low-density amorphous InGaZnO4 (5.24 g/cm³), H atom (nearest O at 0.967 and 2.61 Å; its O has Zn at 1.95 Å (which has 3 O), Zn at 2.07 Å (4 O), In at 2.58 Å (5 O)) at an O vacancy holding two H (charge +1; as one H on metal and a hydroxyl; the missing O was bonded to 1 In, 1 Ga and 1 Zn; nearest metals Ga at 1.7 Å, Zn at 2.0 Å, Zn at 2.9 Å, In at 3.0 Å and In at 3.6 Å) by LAK on r2SCAN geometries (remark: a learned potential made the glass) => integrated s spin density within the atom's PAW sphere 0.000 electrons
adsorbed AlH(N(CH3)2) on CoAl(110) with Al/Co termination by optB88-vdW//rev-vdW-DF2 (remark: the same calculation in rev-vdW-DF2 missed its lab check) => E_f (vs. Al(s), CH4(g), NH3(g), H2(g)) -0.71 eV
bare Ru(0001) surface, C atom (in C2H6Al; bonded to 3 H and Al, and to Ru of the surface) of the adsorbed product of the step AlMe3 → AlMe2* + Me*, surface coverage 0.99 nm⁻² by r2SCAN+rVV10 (remark: the product may have lower forms) => d(C–H) 1.10 angstrom, d(C–Al) 2.21 angstrom, distance from adsorbate C to the bonded surface Ru atom 2.27 angstrom, vertical distance above the highest heavy atom of the adsorbate-free surface 2.3 angstrom
Si(100)-(2×1) slab with one NH2 at the same end of every dimer in a row and one H at the opposite end, O atom (in H2O, which has no bond to the surface; bonded to 2 H; accepting an H bond from N, donating an H bond to N) of reacted H2O2 (split into H2O (with no bond to the surface) and O (on Si)), surface coverage 0.85 nm⁻² by PBEsol ΔSCF on r2SCAN+rVV10 geometries (remark: other products may be lower) => O 1s core-level binding energy (CLBE, from the surface's pre-adsorption vacuum level, aligned to one measured peak) 536.45 eV
atomic H adsorbed on Mo(110) precovered with 1.7 PhEt per nm², 1.75 nm² cell, PhEt: ethylbenzene by rev-vdW-DF2 (remark: this method missed its lab check on clean surfaces; the search may have missed a lower arrangement of the layer) => formation energy with H2(g) as the reference state -0.71 eV
splitting of chemisorbed MoF6 into adsorbed MoF5 and a fluorine adatom on Si-terminated MoSi2(112) with the tetragonal structure by optB88-vdW//rev-vdW-DF2 (remark: the same calculation in rev-vdW-DF2 missed its lab check; the saddle is mainly another motion than the bond's breaking) => activation energy from the adsorbed reactant 0.35 eV, TS energy vs. gas-phase reactant -2.34 eV
amorphous HfO2 with 6.7 OH per nm², reaction O-H* + SiMe3(OMe) → O-SiMe3* + MeOH (SiMe3(OMe) = methoxytrimethylsilane), 1.19 nm² cell, gas at 10 Pa by transition-state theory on ωB97M-V//r2SCAN+rVV10 (remark: not checked against measurements; one patch of a glass that a learned potential made) => k_B T² d ln k_des/dT for the gaseous product at 250 °C 0.70 eV, log10(k_des/s⁻¹) of the gaseous product at 250 °C 11.6
alpha-quartz O2Si, defect pair of Zr incorporated on the Si sublattice and a vacant O site (Zr(Si)–Vac(O)), charge -1, spin 1/2, about C1 symmetry, nucleus: Zr with 3 O at 1.98 to 2.01 Å, part of the defect and with the most spin by r2SCAN on HSE06 geometries => spin density integrated over the atom's Voronoi cell 0.619 electrons
gaseous Ni(NH2NH)Cl by ωB97M-V//ωB97X-D3(BJ) (remark: a ground state's spin is unsure) => E_S − E_T 6.3 kJ mol⁻¹
gas-phase reaction GaMe2(NHtBu) → GaMe2 + NHtBu by a collision-limit estimate on CCSD(T)//PBE0-D3(BJ) (remark: not checked against measurements) => upper-bound log10 k(p→∞) at 200 °C, with k in s⁻¹ -21.1, upper-bound log10 k(p→∞) at 300 °C, with k in s⁻¹ -13.9, upper-bound log10 k(p→∞) at 400 °C, with k in s⁻¹ -8.9
SrTiO3 [Pm-3m], cubic perovskite structure, in tension along [110], other stresses relaxed by DFT-PBEsol (remark: in r2SCAN the structure is unstable, or nearly so, even before it's strained) => true axial stress σ_t under 45% tensile strain 53.7 GPa, true axial stress σ_t under 47.5% tensile strain 53.0 GPa
pristine W(110), reaction Hf(OtBu)4 → Hf(OtBu)3* + OtBu* (Hf(OtBu)4 = tetrakis(tert-butoxo)hafnium) at a full inhibitor layer of bis(dimethylamino)dimethylsilane (bound by SiMe2(NMe2)2 → SiC4H12N* + C2H6N*; 1.3 per nm²), 10 Pa gas pressure, 1.48 nm² cell by transition-state theory on optB88-vdW//r2SCAN+rVV10 (remark: not checked against measurements; from a constrained structure, not a true saddle; the final products' energy is unknown; the inhibitors move aside, over an unknown barrier; with estimated vibrations) => log10 of the net rate per site in s⁻¹ at 150 °C, ignoring competing reactions -32.6, log10 of the net rate per site in s⁻¹ at 250 °C, ignoring competing reactions -27.8, log10 of the net rate per site in s⁻¹ at 350 °C, ignoring competing reactions -24.5
wurtzite ZnO [P63mc], S on O's site by DFT-HSE06 (remark: this charge state isn't settled) => S–O nearest-neighbour bond length for charge +2 1.70 angstrom, Δr(S) from the lattice site, q = +2 0.48 angstrom, S–Zn nearest-neighbour bond length for charge 0 2.23 angstrom, Δr(S) from the lattice site, q = 0 0.04 angstrom
layered hexagonal AlN alloyed with Zn and Zr (12.5% and 12.5% of the cation sublattice, respectively), flat layers imposed, no applied stress, one SQS realization with cell contents Al36Zn6Zr6N48 by DFT (LDA) (remark: not checked against measurements) => energy relative to the wurtzite phase 134.6 meV per formula unit
non-crystalline In–Ga–Zn oxide with [In]:[Ga]:[Zn] = 1:1:4, O atom (bonded to 1 In, 1 Ga and 1 Zn; 2.89 Å from the defect) at an O vacancy (charge 0; the missing O was bonded to 2 Ga and 1 Zn; nearest metals Ga at 1.4 Å, Ga at 1.6 Å, Zn at 1.7 Å, Ga at 3.1 Å and Ga at 3.5 Å) by HSE06 on r2SCAN geometries (remark: such values missed their lab check; a learned potential made the glass; the sign means little, as η is near 1) => NQCC C_Q for ¹⁷O -3.41 MHz
gaseous IrI(CO)3, name: tricarbonyliodoiridium by ωB97M-V//ωB97X-D3(BJ) => ground-state spin multiplicity (2S + 1) 1